Computed values

compound; space group; system; functional; result
Al5GaAs6; P31m; (10-10) surface, 18.2 Å film; DFT (PBE); VBM depth below vacuum 5.21 eV
MoReS2Te2; Imm2; (110) surface, 5.0 Å film; DFT (PBEsol); N(E) within ~0.2 eV of EF 0.461 states/eV per atom